First-principles data

According to B3LYP-D4/C-PCM with no outer waters, the aqueous [Ta(C6H4O2)(OH)3(H2O)] complex (distorted octahedral, singlet, ligand bound by 2 phenolic O; ligand, in any protonation state: catecholate) has an O–H bond length for the most positively charged H of 0.972 Å, an E_ZPE of 392.5 kJ mol⁻¹ and a Ta coordination number of 6.